Computed values

RbTbCdTe₃ (Cmcm), for T = 300 K; r2SCAN+rVV10; median heat-carrier MFP 15 nm; median speed of heat-carrying phonons 1.3 km s⁻¹; median τ of heat-carrying phonons 10 ps
SrMgF₄ (Cmcm); r2SCAN; formation energy per atom -4.0 eV atom⁻¹
Mn₂FeNbO₆ (R3); r2SCAN+U; E_above_hull 36 meV atom⁻¹; density ρ 5.27 g/cm³
YbIn₂Se₄ (Cccm); r2SCAN+rVV10 (remark: without LO-TO splitting); highest phonon wavenumber at q = 0 (without LO–TO splitting) 252 cm-1